Calculated properties

Calculations on an isolated Pt adatom at the A-type step (square microfacet) of Pd(111) with transition-state theory on RPBE with PBEsol's prefactor (remark: the same calculation in r2SCAN+rVV10 missed its lab check on barriers; the adatom is metastable, as it's lower once it enters or rearranges the surface; the slab's magnetism may be an artefact; only a scale, as the barrier is under 3 kT) yield an intralayer hop rate per path on the terrace, 250 °C of 9.8e+10 s⁻¹ and an intralayer hop rate per path on the terrace, 400 °C of 1.9e+11 s⁻¹.

With transition-state theory on RPBE with r²SCAN+rVV10's prefactor, we obtain for a single Sb adatom at a B step (with a triangular microfacet) of Zn(0001) (remark: the same calculation in r2SCAN+rVV10 missed its lab check on barriers) an intralayer hop rate per path on the terrace, 25 °C of 8.7e+10 s⁻¹.